First-principles data

DFT-HSE06 gives Cd2Zn3Se3Te2 [R3m] (-0.5% biaxial strain in the (11-20) plane) a theoretical band gap of 0.93 eV.

HSE12 gives LiSeS7 [Cm] a theoretical band gap of 0.00 eV.